crystal  symmetry  system  functional  remark  result  experiment
ordered Hf₀.₅Ti₀.₅Si  Pmn2₁  -  MACE-MPA-0 (machine-learned potential)  -  volume 15.9 Å³/atom  -
Bi₂Sb₂SeTe₅  P2/m  2D sheet, 2 ML  LDA  -  calculated band gap 0.42 eV  -
RbCuHfN₂  P-4m2  -  PET-OMAD-S (machine-learned potential)  -  volume 18.0 Å³/atom  -
Co₂FeAl  Fm-3m  neutral antisite iron on the aluminum sublattice, 32-atom supercell  PBEsol  doubtful: the average over energy may be far from the value at the Fermi level itself, and can even change the other way  spin polarisation near the Fermi level -12.08 %  -
theta-TaN  P-6m2  -  r2SCAN  -  density of states within about 0.4 eV of the Fermi level 0.039 states/eV per atom  -
ordered GaP₀.₅As₀.₅  C2/m  -  PBE+D3  -  calculated smallest direct gap 0.676 eV  GaP0.5As0.5 (alloy, F-43m): smallest direct gap 2.04 eV (polycrystal, 1e+17 carriers per cm³, 300 K, electroreflectance)
GaAl₂P₃  C222  neutral aluminum-site vacancy (site 3 of 3), 24-atom supercell, referenced to the pure elements  PBE  doubtful: it includes the strain energy of another functional's geometry  formation energy 4.64 eV  -
TiAl  Pmmm  In substituting for Al (next to 7 Al and 5 Ti), 1 in 12  PBEsol  -  lattice constant a 3.059 Å; lattice constant b 3.792 Å; lattice constant c 8.558 Å; mean distance from the doped site to its 12 nearest neighbours 2.917 Å; change in volume per atom 1.604 %  -
1T'-MoTe₂  -  selenium at the tellurium position (site 3 of 4), substitution level 1/16  PBE+D3(BJ)  -  substitution energy -0.52 eV  -
LiPt₇  Fm-3m  nickel at the platinum position (next to 2 Li and 10 Pt), substitution level 1/28  PBEsol  -  lattice constant a 7.725 Å; mean distance from the doped site to its 12 nearest neighbours 2.701 Å; change in volume per atom -0.854 %  -
KY2AgO4  C2/m  (010) surface, 3.4 Å film  PBE  -  ionization potential 3.77 eV  -
Si₄Ge₃C  P-43m  neutral antisite carbon on the silicon sublattice, 32-atom supercell, referenced to the pure elements  optB88-vdW  doubtful: it includes the strain energy of another functional's geometry  formation energy 2.39 eV  -